Calculated properties

| Formula | Space group | Theory | Result |
|---|---|---|---|
| AlPb2NbO6 | Amm2 | DFT (LDA) | average volume per atom 11.8 Å³ per atom |
| Ti3Pd13 | P-6m2 | DFT-PBEsol | average DOS within approximately ±0.4 eV of the Fermi level 0.781 states/eV per atom |